compound	space group	system	method	remark	result
InP (F-43m) with Hg on 1.56% of the In sites (3.1×10²⁰ cm⁻³)	-	periodic array of neutral dopants, at the undoped r2SCAN+rVV10 lattice, no spin-orbit coupling	LAK on r2SCAN geometries	not checked against measurements	EV − EF 0.097 eV; depth of the Fermi level below the CBM 1.621 eV
gallium in place of an ruthenium atom in amorphous Ru37Ta37N26	-	mean over sites	RPBE on r2SCAN geometries	not checked against measurements; a learned potential made the glass; some hops end in hardly any well; only 1 site gave a value; sites were chosen for an easy hop of the host's atom	migration barrier into a neighboring Ru vacancy 0.71 eV
the gas-phase ligand exchange Mo(CH2CHCH2)4 + Al(CH3)3 → Mo(CH2CHCH2)3(CH3) + Al(CH2CHCH2)(CH3)2	-	-	ωB97M-V//ωB97X-D3(BJ)	not checked against measurements	enthalpy change from reactants to products at 298 K 73.7 kJ/mol; molar Gibbs energy change on reaction at 100 °C and a pressure of 1 bar 57.6 kJ/mol; molar Gibbs energy change on reaction at 200 °C and a pressure of 1 bar 52.8 kJ/mol; molar Gibbs energy change on reaction at 300 °C and a pressure of 1 bar 47.8 kJ/mol; molar Gibbs energy change on reaction at 400 °C and a pressure of 1 bar 42.7 kJ/mol
cubic boron nitride	-	C_B center, net spin 0 μB at charge +1 and 1 μB at charge 0	DD-r2SCAN	one charge is never the lowest (negative U); from an extrapolated curve; such barriers missed their lab check, and real ones can be far lower	classical electron capture barrier at charge +1 from the configuration coordinate diagram 0.22 eV; Marcus electron-capture barrier, q = +1 0.15 eV; Marcus-theory energy barrier to hole capture, initial charge 0 1.22 eV
bilayer of GaSe-type Ga2SSe (S-Ga-Ga-Se from the bottom) in AbbA CaaC stacking	-	sites lettered from the bottom, anions in capitals	DFT (LDA)	not checked against measurements	absolute VBM position (referenced to the vacuum above) -5.611 eV; conduction band minimum relative to the top vacuum level -3.919 eV
aqueous cleavage of the Si-N bond of Si(OPO(OH)2)(OH)2-NHSiH3 (a cluster model of nitride in phosphoric acid) by HO2⁻ (keeping its O-O bond)	-	3 further explicit waters, etchant at 1 mol/L, associative path	PBE0-D3(BJ)/SMD//B3LYP-D4	this method missed its lab check	complexation free energy at 25 °C (reactant complex minus separated reactants) -98.0 kJ/mol; G_rel of the 1st TS (Si–O formation with 2-fold H transfer, 25 °C, separated reactants as reference) -40.4 kJ/mol; ΔG(INT) vs. separated reactants (adduct, 25 °C) -77.0 kJ/mol; free energy of the second transition state (Si–N bond breaking) relative to the isolated reactants at 25 °C -59.8 kJ/mol; product-complex free energy at 25 °C, referenced to the free reactants -106.4 kJ/mol
ZrO2:Sr,Ta (3.12 and 6.25 cat%, respectively) in the monoclinic P21/c phase	-	stress-free, one quasi-random Zr29Ta2SrO64 cell	HSE06 on r2SCAN+rVV10 geometries	not checked against measurements	theoretical band gap (counting any defect levels) 5.1 eV
Ni2Al3	P-3m1, #164	D513 structure, in shear on (11-20) along [0001], other stresses relaxed	DFT-r2SCAN	the indices depend on the axes' setting, which may be turned 180° about c from the usual one	true shear stress at a shear strain of 19.2% 14.4 GPa; true shear stress at a shear strain of 21% 14.1 GPa